DFT results

With r²SCAN+rVV10, we obtain for a top Zr atom (originally bonded to 6 F; already out on the surface, 6.4 Å from its lattice site) carrying 2 N2H4 on fluorinated monoclinic ZrO2(-111), with 18.0 F per nm² (in a rebuilt form of the surface, 1.33 nm² cell) (remark: includes a rearrangement of the surface; the surface has many rebuilt forms, and lower ones may exist; the surface is metastable, as it has a lower form) a Bader net atomic charge (NAC) of Zr of 2.71 e, a total ligand charge from Bader analysis of 0.43 e, a Δz(Zr), outward positive of -1.25 angstrom, a shortest zirconium–surface bond length of 2.17 angstrom and a number of unbroken bonds between the Zr atom and the surface of 4.